DFT results

Calculations on BiFeSc2O6 (space group R3) with r2SCAN+U yield a nearest neighbours (Fe–O) of 2.04 Å, a nearest neighbours (Sc–O) of 2.04 Å and a nearest neighbours (Bi–O) of 2.29 Å.
Calculations on Ba4Th3PuN8 (space group R-3m) with r2SCAN meta-GGA yield a nearest neighbours (Pu–N) of 2.45 Å, a nearest neighbours (Th–N) of 2.49 Å and a nearest neighbours (Ba–N) of 2.91 Å.
Calculations on CaCuW2O8 (space group P-1) with r2SCAN meta-GGA yield a nearest neighbours (W–O) of 1.75 Å, a nearest neighbours (Cu–O) of 1.89 Å and a nearest neighbours (Ca–O) of 2.28 Å.
Calculations on MgGe2VO6 (space group P21/c) with r2SCAN+U yield a nearest neighbours (Ge–O) of 1.71 Å, a nearest neighbours (Mg–O) of 2.00 Å and a nearest neighbours (V–O) of 2.08 Å.
Calculations on CsK2BiCl6 (space group C2/c) with r2SCAN+rVV10 yield a nearest neighbours (Bi–Cl) of 2.68 Å, a nearest neighbours (K–Cl) of 3.05 Å and a nearest neighbours (Cs–Cl) of 3.49 Å.
Calculations on NbTeS4 (space group P-1) with r2SCAN+rVV10 yield a nearest neighbours (S–S) of 2.04 Å, a nearest neighbours (Te–S) of 2.45 Å and a nearest neighbours (Nb–S) of 2.56 Å.
Calculations on Zr2Pd3Ag (space group P4mm) with r2SCAN meta-GGA yield a nearest neighbours (Zr–Pd) of 2.77 Å, a nearest neighbours (Pd–Pd) of 2.84 Å and a nearest neighbours (Pd–Ag) of 2.85 Å.
Calculations on C14H12F2N6O2S (space group P-1) with r2SCAN+rVV10 yield a nearest neighbours (H–N) of 1.04 Å, a nearest neighbours (C–H) of 1.08 Å, a nearest neighbours (C–N) of 1.15 Å, a nearest neighbours (C–F) of 1.34 Å, a nearest neighbours (N–N) of 1.35 Å and a nearest neighbours (O–S) of 1.43 Å.
With r2SCAN+rVV10, we obtain for CeOAt (space group P4/nmm) a nearest neighbours (Ce–O) of 2.37 Å and a nearest neighbours (Ce–At) of 3.53 Å.
With r2SCAN+rVV10, we obtain for CaGeBr (space group R-3m) a nearest neighbours (Ge–Ge) of 2.56 Å and a nearest neighbours (Ca–Br) of 2.86 Å.
Calculations on LaY2Mg3Pt3 (space group Amm2) with r2SCAN meta-GGA yield a nearest neighbours (Mg–Pt) of 2.68 Å, a nearest neighbours (Y–Pt) of 3.01 Å and a nearest neighbours (La–Pt) of 3.05 Å.
With r2SCAN meta-GGA, we obtain for Cr4SnGeC2 (space group P-6m2) a nearest neighbours (Cr–C) of 2.04 Å, a nearest neighbours (Cr–Ge) of 2.65 Å and a nearest neighbours (Cr–Sn) of 2.89 Å.
With r2SCAN meta-GGA, we obtain for Fe2Sc3B2N3 (space group I4/mmm) a nearest neighbours (B–N) of 1.46 Å, a nearest neighbours (Fe–B) of 2.10 Å and a nearest neighbours (Sc–N) of 2.13 Å.
With r2SCAN meta-GGA, we obtain for SrRhF6 (space group Fm-3m) a nearest neighbours (Rh–F) of 1.91 Å and a nearest neighbours (Sr–F) of 2.40 Å.
With r2SCAN+rVV10, we obtain for K3Tl5Br8 (space group R-3m) a nearest neighbours (K–Br) of 3.26 Å and a nearest neighbours (Tl–Br) of 3.29 Å.
With r2SCAN meta-GGA, we obtain for antiperovskite Ti3TlC a nearest neighbours (Ti–C) of 2.12 Å and a nearest neighbours (Ti–Tl) of 3.00 Å.
With r2SCAN+U+rVV10, we obtain for CaMnSn2Br8 (space group P2/m) a nearest neighbours (Mn–Br) of 2.70 Å, a nearest neighbours (Ca–Br) of 2.88 Å and a nearest neighbours (Sn–Br) of 2.95 Å.
With r2SCAN meta-GGA, we obtain for NiCuZn2 (space group Fm-3m) a nearest neighbours (Cu–Zn) of 2.50 Å and a nearest neighbours (Ni–Zn) of 2.50 Å.
Calculations on ThPdAl (space group P-62m) with r2SCAN meta-GGA yield a nearest neighbours (Pd–Al) of 2.69 Å and a nearest neighbours (Th–Pd) of 3.03 Å.
With r2SCAN meta-GGA, we obtain for Ba2Sr (space group P-3m1) a nearest neighbours (Ba–Ba) of 4.31 Å and a nearest neighbours (Sr–Sr) of 4.31 Å.
With r2SCAN meta-GGA, we obtain for Zr4Ru3Rh (space group Pmmm) a nearest neighbours (Zr–Ru) of 2.81 Å and a nearest neighbours (Zr–Rh) of 2.83 Å.
With r2SCAN+rVV10, we obtain for Na2AgSnCl6 (space group R3) a nearest neighbours (Sn–Cl) of 2.62 Å, a nearest neighbours (Ag–Cl) of 2.66 Å and a nearest neighbours (Na–Cl) of 2.75 Å.
Calculations on V3GaAl (space group C2/m) with r2SCAN meta-GGA yield a nearest neighbours (V–V) of 2.53 Å, a nearest neighbours (Ga–Ga) of 2.55 Å and a nearest neighbours (V–Al) of 2.63 Å.
Calculations on Sr5Ca3Mn3Ti5O24 (space group P1) with r2SCAN+U yield a nearest neighbours (Mn–O) of 1.88 Å, a nearest neighbours (Ti–O) of 1.91 Å, a nearest neighbours (Ca–O) of 2.41 Å and a nearest neighbours (Sr–O) of 2.48 Å.
With r2SCAN+rVV10, we obtain for AgBiGe2Se6 (space group C2/c) a nearest neighbours (Ge–Se) of 2.36 Å, a nearest neighbours (Ag–Se) of 2.60 Å and a nearest neighbours (Bi–Se) of 2.90 Å.
Calculations on Y6PtAs2S3 (space group C2/m) with r2SCAN meta-GGA yield a nearest neighbours (Y–S) of 2.80 Å, a nearest neighbours (Y–Pt) of 2.82 Å and a nearest neighbours (Y–As) of 2.83 Å.
Calculations on Rb2OsF6 (space group I4/mmm) with r2SCAN meta-GGA yield a nearest neighbours (Os–F) of 1.91 Å and a nearest neighbours (Rb–F) of 3.02 Å.
With r2SCAN meta-GGA, we obtain for Y2FeNiSi4 (space group Amm2) a nearest neighbours (Ni–Si) of 2.23 Å, a nearest neighbours (Fe–Si) of 2.28 Å and a nearest neighbours (Y–Si) of 3.01 Å.
Calculations on MgTaCo2 (space group Fm-3m) with r2SCAN meta-GGA yield a nearest neighbours (Mg–Co) of 2.61 Å and a nearest neighbours (Ta–Co) of 2.61 Å.
With r2SCAN meta-GGA, we obtain for PuPtIn (space group P-62m) a nearest neighbours (Pt–In) of 2.78 Å and a nearest neighbours (Pu–Pt) of 3.05 Å.
Calculations on Mg2Rh5SnP2 (space group P4/mbm) with r2SCAN meta-GGA yield a nearest neighbours (Rh–P) of 2.32 Å, a nearest neighbours (Mg–P) of 2.67 Å and a nearest neighbours (Rh–Sn) of 2.74 Å.
Calculations on Ni7Ge2Si (space group I4/mmm) with r2SCAN meta-GGA yield a nearest neighbours (Ni–Ge) of 2.34 Å, a nearest neighbours (Ni–Ni) of 2.42 Å and a nearest neighbours (Ni–Si) of 2.42 Å.